DFT results

compound  space group  case  theory  remark  result
C$_2$H$_6$ adsorbed on amorphous Al$_2$O$_3$ with 7.2 F per nm²  -  coverage 0.90 per nm², intact  r2SCAN+rVV10  one small patch, and a learned potential made the glass; the surface is metastable, as it has a lower form  E$_{def}$,surf 0.05 eV; adsorbate deformation energy 0.02 eV; interaction energy (E$_{int}$) of the distorted fragments, adsorbate and surface -0.44 eV; dispersion component of the adsorption energy from the nonlocal correlation functional -0.16 eV
NiSi2  Fm-3m  La on Si's site  optB86b-vdW on r2SCAN geometries  not checked against measurements  heat of solution of lanthanum (references: bulk La and bulk Si) 2.52 eV